Calculated properties

rhombohedral Li2FeOsO6 (space group R3) was studied in r²SCAN+U, where its enthalpy of formation equals -1.65 eV/atom.

Rb2V3F8 (space group C2/m) was studied in r²SCAN+U, where its enthalpy of formation equals -2.98 eV/atom.